Calculated properties

NaLiO2 in P-6m2 by DFT-PBEsol => ⟨ε_∞⟩ 2.787, mean long-wavelength refractive index 1.669
TiZr2Zn3N6 in P31m by r²SCAN+D3(BJ)-ATM => ⟨ε_∞⟩ 8.600, mean long-wavelength refractive index 2.933, n_e − n_o -0.351
wolframite-type scandium orthotantalate, +2% strain applied along the [100] axis by AM05 => ⟨ε_∞⟩ 5.121, mean long-wavelength refractive index 2.263
B2PAs in I-42d, -4.5% uniaxial strain along [110] by r²SCAN+D3(BJ) (remark: doubtful) => ⟨ε_∞⟩ 9.123, mean long-wavelength refractive index 3.020
Al2GaIn2N5 in R3m by DFT-PBEsol (remark: doubtful) => ⟨ε_∞⟩ 6.477, mean long-wavelength refractive index 2.545
Ca2BaSeO6 in R-3, (0001) in-plane biaxial strain of +1% by HLE16 => ⟨ε_∞⟩ 3.316, mean long-wavelength refractive index 1.821, n_e − n_o 0.004
Cs2H2SeS in Pm by r²SCAN+D3(BJ)-ATM => ⟨ε_∞⟩ 2.765, mean long-wavelength refractive index 1.663
Cs6OS2 in P-3m1 by DFT (r2SCAN) => ⟨ε_∞⟩ 3.835, mean long-wavelength refractive index 1.958, n_e − n_o 0.011
AlScGa6O12 in R-3 by DFT-PBEsol => ⟨ε_∞⟩ 4.373, mean long-wavelength refractive index 2.091, n_e − n_o -0.062
CdZnBeTe3 in Cc by DFT (r2SCAN) => ⟨ε_∞⟩ 7.516, mean long-wavelength refractive index 2.742
Zn3Mg2STe4 in R3m by DFT-PBEsol (remark: doubtful) => ⟨ε_∞⟩ 7.328, mean long-wavelength refractive index 2.707
Ba2AlTaO6 in Fm-3m, on the lattice of Sr2AlTaO6 by DFT (LDA) => ⟨ε_∞⟩ 4.738, mean long-wavelength refractive index 2.177, n_e − n_o 0.000